A Bi-for-Te substitution (site 1 of 2) in monoclinic SrCa5Te6 (No. 12) (sublattice concentration 1/18) was studied in LDA (remark: doubtful: it includes the strain energy of another functional's geometry), where its substitution energy equals 2.6 eV.
A Ge-for-C substitution in rhombohedral B6C (No. 166) (sublattice concentration 1/8) was studied in HSE (remark: doubtful: it includes the strain energy of another functional's geometry), where its substitution energy equals 1.6 eV.
Within r²SCAN, a vanadium-for-Nb substitution in trigonal NbW3Mo2C3 (No. 156) (sublattice concentration 1/4) is found to have a substitution energy of 0.1 eV.
Within HSE, a Pd-for-Rh substitution in trigonal BaRhSbO6 (No. 149) (sublattice concentration 1/6) is found to have a substitution energy of 1.9 eV.
A Cu-for-Ag substitution (next to 3 Te) in hexagonal Rb2Ag2SeTe (No. 187) (sublattice concentration 1/8) was studied in r²SCAN, where its substitution energy equals 0.1 eV.
A Sb-for-Hf substitution (site 2 of 2) in trigonal Hf2TaSnS8 (No. 156) (sublattice concentration 1/8) was studied in HSE06+D3(BJ), where its substitution energy equals 5.3 eV.
Within AM05, a C-for-N substitution (next to 3 Mg, 1 Ti and 2 Zr) in monoclinic Mg2ZrTiN4 (No. 10) (sublattice concentration 1/16) (remark: doubtful: it includes the strain energy of another functional's geometry) is found to have a substitution energy of 4.3 eV.
Within r²SCAN, a Sn-for-Al substitution in monoclinic Ti4Al (No. 15) (sublattice concentration 1/6) is found to have a substitution energy of -0.2 eV.